First-principles data

Q: What does scalar-relativistic r2SCAN give for a two-atom system of uncharged As and In in free space (lowest electronic state found, positive if the In end is positive)?
A: The dipole moment function μ(R) at R = 1.3 Å is 1.07 D, the dipole moment function μ(R) at R = 1.4 Å is 1.43 D, the dipole moment function μ(R) at R = 1.5 Å is 1.77 D, the dipole moment function μ(R) at R = 1.6 Å is 2.10 D, the dipole moment function μ(R) at R = 1.8 Å is 2.68 D and the dipole moment function μ(R) at R = 2 Å is 1.40 D.

Task: estimate the rev-vdW-DF2 result for solid Zr(C8H9)(C7H7) (C8H9 has SMILES C=CCc1ccc[cH-]1, C7H7 has SMILES C1=CC=C[CH-]C=C1) (molecular crystal, space group P21/c, 4 formula units per primitive cell, an ordered model of a disordered crystal).
Answer: ⟨Zr–C⟩ 2.414 angstrom, min. intermol. C-H dist. 2.55 angstrom, closest intermolecular H···H contact 2.24 angstrom and closest intermolecular C···C contact 3.57 angstrom

Task: estimate the HSE06 result for Al_Ti in the TiN(001)/m-HfO₂(010)/TiN(001) stack with 7.5 excess O per nm² (in the electrode's outer plane at interface 1, at a site bonded to 5 N + 1 O, 9.4×10¹³ per cm²) (remark: one site in one model; far spins add noise; a hybrid's energy for a metal is a doubtful reference; not checked against measurements).
Answer: ΔEf at the electrode EF, fcc Al and hcp Ti as chemical-potential references 1.51 eV

Q: What does r2SCAN with HSE06 band edges give for a phosphorus dopant on an oxygen site in corundum (Al₂O₃) (in the growth that favours it most, with chemical potentials relative to the elements of 0 eV for P and -4.52 eV for O) (remark: an unsure finite-size correction; not checked against measurements)?
A: The formation energy at the VBM for charge state +7 is -10.55 eV, the formation energy at the VBM for charge state +6 is -9.18 eV, the formation energy at the VBM for charge state +5 is -9.28 eV, the formation energy at the VBM for charge state +4 is -7.05 eV and the formation energy at the VBM for charge state +3 is -3.89 eV.

Q: What does r²SCAN give for a Ga vacancy with added H near the interface of amorphous SiO2 on amorphous InGaZnO4 (model 2) (2.4 Å into the amorphous InGaZnO4 from interface 1) (remark: one site in one model; the glass itself may hold the carrier; the defect moves or rebonds away from this site; includes a wider rearrangement of the stack; the same calculation in HSE06 missed its lab check)?
A: The ε(+2/0) − E_VBM, a-InGaZnO₄ is 0.61 eV and the ε(0/-2) − E_VBM, a-InGaZnO₄ is 0.97 eV.

Q: What does ωB97M-V/SMD//B3LYP-D4 give for Ga–P bond oxidation in Ga(OH)₂(H₂O)-PH₂ (GaP cluster model) by aqueous Cl₂ (3 further explicit waters, etchant at 1 mol/L, multistep oxidation) (remark: this method missed its lab check; rough, as its top isn't a saddle; the metal has fewer neighbors than in many solids, so may react far more easily than its film; the metal may hold too few waters; ωB97M-V's barriers on metals are below measured ones)?
A: The gas-phase electronic energy term in the Gibbs free energy barrier ΔG‡ at 25 °C is -110.1 kJ/mol, the continuum solvation correction ΔΔG_solv to the free-energy barrier at 25 °C is 57.0 kJ/mol, the zero-point energy contribution to the Gibbs free energy of activation at 25 °C is 5.6 kJ/mol, the ΔH_therm contribution to ΔG‡(25 °C) is -2.1 kJ/mol and the entropic contribution (−TΔS‡) to the Gibbs free energy of activation at 25 °C is 56.0 kJ/mol.

Q: What does r2SCAN+rVV10 give for polar orthorhombic (Pca21) Hf0.5Zr0.5O2 with Mg on 3.12% of the cation sites and compensating vacancies on 1.56% of the O sites ((001) film at -2% biaxial strain, one quasi-random Zr16Hf15MgO63 cell, uniform polarization reversal with the polar and spacer layers swapping roles)?
A: The V/N_cation at the transition state is 32.58 Å3 and the computed energy gap (at the transition state) is 4.35 eV.

Task: estimate the PBEsol on r2SCAN+rVV10 geometries result for the 180° domain wall on the (100) plane in tetragonal PbTi₀.₅₀₀Zr₀.₅₀₀O₃ (one random arrangement of 180 sites) (remark: not checked against measurements; the walls aren't all flat).
Answer: DW energy 118 mJ/m² and mean DW migration barrier, planar wall, per step 30 mJ/m²